WC-type niobium nitride (+3% uniaxial strain along [1-100], other dimensions held) was studied in PET-MAD-S 1.6 (machine-learned potential), where its energy relative to the unstrained cell equals 14.71 meV/atom and its uniaxial stress, positive in tension equals 14.26 GPa.
lead titanate in R3m, #160 (+1% uniaxial strain along [0001]) was studied in PBEsol, where its energy relative to the unstrained cell equals 0.557 meV/atom and its uniaxial stress, positive in tension equals 1.746 GPa.
zinc sulfide in P3m1, #156 (-3% biaxial strain in the (0001) plane, other dimensions held) was studied in Stillinger-Weber (force field), where its energy relative to the unstrained cell equals 28.96 meV/atom and its mean in-plane stress, positive in tension equals -9.881 GPa.
NaCsGeCl6 in F-43m, #216 (-0.8% biaxial strain in the (110) plane) was studied in PBEsol, where its energy relative to the unstrained cell equals 0.708 meV/atom and its mean in-plane stress, positive in tension equals -0.243 GPa.
LaAlO3 in I4/mcm (+1.5% uniaxial strain along [001]) was studied in PET-MAD-S 1.6 (machine-learned potential), where its energy relative to the unstrained cell equals 1.816 meV/atom and its uniaxial stress, positive in tension equals 3.472 GPa.
Within MACE-MPA-0 (machine-learned potential), Mg6SnZnSe8 in C2/m, #12 (-1% biaxial strain in the (001) plane) is found to have an energy relative to the unstrained cell of 1.584 meV/atom and a mean in-plane stress, positive in tension of -1.189 GPa.
NiAu2O4 in I41/a, #88 (+0.5% biaxial strain in the (001) plane) was studied in MACE-MPA-0 (machine-learned potential) (remark: doubtful: it relaxed to a cell whose proportions differ from the given one's by over 8%), where its energy relative to the unstrained cell equals 0.503 meV/atom and its mean in-plane stress, positive in tension equals 1.292 GPa.
LiCa3MgB3N6 in R-3m, #166 (+2.4% biaxial strain in the (0001) plane) was studied in r2SCAN, where its energy relative to the unstrained cell equals 9.101 meV/atom and its mean in-plane stress, positive in tension equals 4.875 GPa.